Calculated properties

## WZ InP
r2SCAN results
net spin moment: 0.00 Bohr magnetons per atom

## La2Ge5 (space group Cmmm)
r2SCAN+rVV10 results
V/N: 23.4 Å³/atom

## Sc2Ti2O7 (space group C2/m)
HSE06 with spin-orbit coupling where it matters, averaged at 300 K, over all directions results
avg. mh* at the HSE06 level: 1.74 m_e

## Rb2TeSe4 (space group C2/m)
HSE06 results
computed minimum vertical gap between the valence and conduction bands: 1.83 eV
computed SOC-corrected band gap: 1.67 eV

## Pr3Si2 (space group P4/mbm)
r2SCAN results
E_f: -0.69 eV/atom

## K2CaBr4 (space group Pbam)
r2SCAN+rVV10 results
shear modulus G: 9 GPa
Young modulus: 24 GPa

## (010) Co4Rh surface (space group P21/m)
r2SCAN results
E_surf: 2.09 J/m²

## Cs2AuPS4 (space group Pbcm)
an optimally tuned hybrid (PBE-based, with a spin-orbit correction) results
computed direct–fundamental bandgap difference (optimally tuned hybrid functional): 0.00 eV

## MgIn2Te4 (space group I-4)
HSE06+D3 results
computed electronic band gap: 2.06 eV

## RuSi15B8P8 (space group C2)
LAK results
computed Eg (LAK): 0.93 eV

## B2 TmCd
r2SCAN results
remark: 4f moments left out
net spin moment: 0.00 Bohr magnetons per atom

## Sc23MoSe24S24 (space group P1)
r2SCAN results
E_f: -1.64 eV/atom

## HfTaB2 (space group Amm2)
r2SCAN+rVV10 results
bulk elastic modulus: 249 GPa

## (110) WPd7 surface (space group Fm-3m)
r2SCAN results
E_surf: 1.84 J/m²

## (001) CePd5As surface (space group P4/mmm)
r2SCAN results
work function φ: 5.17 eV

## AgIn3As2Se2 (space group Fmm2), neutral vacant Ag site, at the Ag-rich extreme
r2SCAN+rVV10 results
ΔEf: 0.60 eV

## antifluorite Mg2Ge (space group Fm-3m), (111) surface
band alignment in G0W0 (on r2SCAN's bands) results
G0W0 ionization potential: 3.80 eV

## CuAu-ordered In0.5Ga0.5Sb
r2SCAN+rVV10 results
net spin moment: 0.00 Bohr magnetons per atom

## PbS3 (space group Aea2)
G0W0 with spin-orbit coupling results
computed electronic band gap: 1.52 eV

## (102) Sc2CuGa3 surface (space group Pmm2)
r2SCAN results
E_surf: 1.23 J/m²

## HoFeCo (space group Imma)
r2SCAN, from the Fermi surface results
mean plasma energy ħω_p: 3.54 eV

## β-InSe (space group P63/mmc)
r2SCAN+rVV10 results
computed offset of the lowest direct gap above the band gap Eg in a free-standing single layer: 0.07 eV
single-layer E_vac − E_VBM (E_vac − EF for a metal): 6.27 eV
work function difference ΔΦ between the two faces of a free-standing layer: 0.00 eV
computed bulk-to-monolayer band-gap widening: 1.21 eV
total magnetic moment per area of an isolated single layer: 0 μB per nm²

## Hg2SnSe4 (space group I-4)
r2SCAN+rVV10 results
crystal elongation from the Wulff construction: 1
flatness of the crystal's equilibrium form: 1.26
Wulff-shape surface energy Σγ_hkl A_hkl/ΣA_hkl: 0.46 J/m²
nanoparticle formation energy (size 5 nm): -0.218 eV/atom
sphericity of the Wulff shape: 0.94

## Ti5VC6 (space group C2/m), interstitial C
r2SCAN results
Eb of one added C atom: -2.91 eV
ΔV on adding one C atom: 7.5 Å^3
change in total magnetic moment of the cell on adding one C atom: 0.00 Bohr magnetons

## (210) perovskite LaLuO3 surface
r2SCAN results
E_surf: 1.39 J/m²

## α-CuInSe2
r2SCAN results
volumetric mass density: 5.68 g cm⁻³
formation energy with respect to competing phases: -36 meV/atom
atomization energy per atom: 3.40 eV/atom
expt.: density 5.77 g/cm³ (chalcopyrite), cohesive energy 3.239 eV per atom (mass spectrometry)

## NaYSe2 (space group R-3m)
r2SCAN results
E_f: -2.00 eV/atom

## BeCdSi2As4 (space group I-4), Ag on Cd's site
the study of a defect (r2SCAN, against HSE06's band edges) results
mid-gap defect formation energy in the most favourable chemical-potential limit: 0.31 eV

## MgCoGa (space group Imma)
r2SCAN results
shear modulus G: 71 GPa
Young modulus: 174 GPa

## Cu6TaNbTe8 (space group P-4m2)
r2SCAN+rVV10 results
net spin moment: 0.00 Bohr magnetons per atom

## (110) Mg2PdAg surface (space group P4/mmm)
r2SCAN results
E_ads of OH (r2SCAN): -1.34 eV
E_ads of OOH (r2SCAN): 2.45 eV
E_ads(OH) − E_ads(OOH) (r2SCAN): -3.79 eV

## ordered Ga0.875Al0.125As (space group F-43m), Cd at the Al position
the study of a defect (r2SCAN, against HSE06's band edges) results
mid-gap defect formation energy in the most favourable chemical-potential limit: 0.35 eV
formation energy of the defect on its preferred site (Fermi level at midgap, most favourable chemical potentials): 0.35 eV